Simulation summary

crystal  space group  system  functional  remark  result
Co2Sn3Te3  R-3, rhombohedral  -  DFT-r2SCAN  -  computed energy gap 0.73 eV
Pb2Tc3O8  P2/m, monoclinic  (20-1)-oriented surface  DFT-r2SCAN  -  E_surf 0.93 J/m²
Sr3Si2O7  I4/mmm, tetragonal  -  DFT-r2SCAN  -  D_calc 5.39 g/cm^3; signed distance to the hull of all other phases (positive above) 250 meV atom⁻¹; cohesive energy (E_coh) 5.92 eV/atom
TiSbTe4  C2/m, monoclinic  -  r2SCAN+rVV10  -  volume 31.6 Å3/atom
V3W2B4C3  P-6m2, hexagonal  (20-23)-oriented surface  DFT-r2SCAN  -  E_surf 2.91 J/m²
AlPON2  C2/c, monoclinic  -  DFT-HSE06  -  computed direct gap E_g^dir 5.52 eV
VW2  Fmmm, orthorhombic  -  DFT-r2SCAN  -  D_calc 15.41 g/cm^3; cohesive energy (E_coh) 6.93 eV/atom; total DOS at the Fermi energy 0.536 per eV per atom
BeCdSn2As2  P63mc, hexagonal  -  r2SCAN+rVV10  -  net magnetization 0.00 Bohr magnetons per atom
gamma-P3N5  -  (001)-oriented surface  DFT-r2SCAN  may be polar  E_surf 1.82 J/m²
Zr2Ti6CrMn6Fe9  R-3m, rhombohedral  -  DFT-r2SCAN  -  volume 14.0 Å3/atom
Ba2HfNbTe6  P3, trigonal  -  DFT-r2SCAN  -  net magnetization 0.00 Bohr magnetons per atom
MoMnSb2  P21/m  -  DFT-r2SCAN  -  E_f -0.03 eV/atom